DFT results

Calculations on gaseous Sb(OMe)2⁺ (singlet, cation of: dimethoxoantimony) with ωB97X-D3(BJ) yield a shortest central atom–ligand distance d(Sb–O) of 1.858 Å, a maximum centre-to-ligand Sb–O distance of 1.877 Å and an oxygen–antimony–oxygen angle of 97 degrees.

With LAK + Boltzmann transport with a constant mean free path, we obtain for Na3Cu4S4 (space group Pbam, #55) (after r2SCAN structural relaxation, unit cell with c < a < b) (remark: not checked against measurements) a transverse Lorentz-force magnetoresistance Δρ/ρ (mean over three axes, B × MFP = 100 T nm) of 1.3 %, a transverse Lorentz-force magnetoresistance Δρ/ρ (mean over three axes, B × MFP = 1000 T nm) of 47 %, an orbital Δρ/ρ (B ∥ I, three-axis average, Bℓ = 100 T nm) of 0.82 % and an orbital Δρ/ρ (B ∥ I, three-axis average, Bℓ = 1000 T nm) of 20 %.

With HSE06 (partly with r2SCAN force constants) + T-matrix and Boltzmann transport, we obtain for magnesium incorporated on the aluminum sublattice in α-Al2O3 (direction-averaged, defect charge -1, carrier-phonon scattering not included) (remark: the same calculation in r2SCAN missed its lab check on dopants that give free carriers; the defect's scattering is probably a little low) a κ_L at 300 K with 1 × 10¹⁷ defects/cm³ of 37.3 W/(m·K), a k_L (300 K, defect conc. 1e18 cm⁻³) of 37.3 W/(m·K), a lattice thermal conductivity (LTC) with 1 × 10^19 defects/cm^3 at T = 300 K of 37.2 W/(m·K), a lattice thermal conductivity κ_L (300 K, 1e20 defects/cm³) of 36.0 W/(m·K) and a lattice thermal conductivity κ_L (300 K, 1e21 defects/cm³) of 29.7 W/(m·K).

Calculations on O on C's site in 4H-SiC (space group P63mc) (in its lowest form at each charge) with HSE06 hybrid DFT (remark: not checked against measurements) yield a ΔE_f (q = +2, E_F = E_VBM) at a hydrostatic volume change ΔV/V_0 = -1.5% of -33 meV, a ΔE_f (q = +2, E_F = E_VBM) at a hydrostatic volume change ΔV/V_0 = +1.5% of 31 meV, a formation energy at -2% (001) biaxial strain relative to the unstrained crystal, charge state +2, Fermi level at the valence band maximum of 72 meV, a formation energy at +2% (001) biaxial strain relative to the unstrained crystal, charge state +2, Fermi level at the valence band maximum of 212 meV, an E_form(ε = -1%) − E_form(ε = 0), uniaxial σ ∥ [100], q = +2, E_F = E_V, lowest-energy orientation of 120 meV and an E_form(ε = +1%) − E_form(ε = 0), uniaxial σ ∥ [100], q = +2, E_F = E_V, lowest-energy orientation of 80 meV.